Simulation summary

a-Ta<sub>2</sub>O<sub>5</sub> slab with 4.7 surface OH per nm², reaction O-H* + Hf(MeCp)2Me(OMe) → O-Hf(MeCp)2(OMe)* + CH4 (Hf(MeCp)2Me(OMe) = methoxo(methyl)bis(methylcyclopentadienyl)hafnium), 1.27 nm² cell
functional: HSE06-D3(BJ)//r2SCAN+rVV10
remark: not checked against measurements; one patch of a glass that a learned potential made; the slab has a lower form
ΔE<sub>r</sub> for forming the adsorbed products from the non-interacting reactants: -3.36 eV
ΔE<sub>r</sub> for non-interacting reactants going to non-interacting products: -3.11 eV
E<sub>des</sub> of the gaseous product: 0.24 eV

H abstraction from adsorbed 1,3-CHD by the Ru(10-15) surface to form cyclo[CH<sub>2</sub>CHCHCHCHCH]* and H*, chd: 1,3-cyclohexadiene
functional: r2SCAN+rVV10//rev-vdW-DF2
remark: not checked against measurements
surface reaction energy ΔE, each adsorbate in its own cell: -0.49 eV